crystal, system, method, remark, result
"Si(100)-(2×1), with one H on each dimer atom", "etch step (*Si)2(*SiH)SnH + HCl(g) → (*Si)(*SiH)SnHCl + *SiH (HCl breaking the Sn-Si back bond; Sn in place of the reacting Si atom), 1.18 nm² cell", r2SCAN+rVV10, not checked against measurements, pre-reaction adsorption energy (negative = favorable) -0.18 eV; ΔE_rxn from isolated reactants to product -0.12 eV
α-cristobalite SiO2(101) with 4.9 × 10¹⁴ OCH3 cm⁻², "etch step (*O)3Si(OCH3) + H2O(g) → (*O)2Si(OCH3)(OH) + *OH (H2O breaking the Si-O back bond), cell area 1.63 nm²", HSE06-D3(BJ)//r2SCAN+rVV10 with a ωB97M-V cluster correction, not checked against measurements, pre-reaction adsorption energy (negative = favorable) -0.38 eV; ΔE_rxn from isolated reactants to product 0.32 eV
"bare Ge(100), with buckled dimers (p(2×2))", "reaction SiCl4 → SiCl3* + Cl* (dissociative adsorption), 1.28 nm² cell", RPBE//r2SCAN+rVV10, not checked against measurements, "adsorption energy prior to reaction, negative for binding 0.32 eV; energy of reaction, from isolated reactants to product -0.57 eV; reaction energy ΔE, separated reactants → product, at the most favorable site found -0.74 eV"